Computed values

When Pt impurity in RhSi (Pnma, #62) (rich limits from the elemental reference phases or the onset of spontaneous vacancy formation, neglecting secondary compound phases) is calculated with r²SCAN (remark: this method missed its lab check), the equilibrium Ea for Rh-vacancy-assisted diffusion from the ground-state site, Rh-rich is 5.85 eV and the equilibrium activation energy for diffusion by the Rh vacancy mechanism, relative to its most stable site (Si-rich limit) is 4.16 eV.